Computed values

- wurtzite ZnO, interstitial Cu: DFT-r2SCAN (remark: the spin is unsure; a lower state may be missing) number of unpaired spins in charge state +2 1, number of unpaired spins in charge state +1 0.0, local magnetic moment on the Cu atom in charge state +2, within its PAW sphere 0.49 μB
- HfZrO4 in Cmmm, Ti-on-Zr substitution: DFT-r2SCAN (remark: the spin is unsure) number of unpaired spins in charge state +2 0.0, number of unpaired spins in charge state +1 1, number of unpaired spins in charge state 0 0.0, number of unpaired spins in charge state -1 1, number of unpaired spins in charge state -2 2, local magnetic moment on the Ti atom in charge state -1, within its PAW sphere 0.86 μB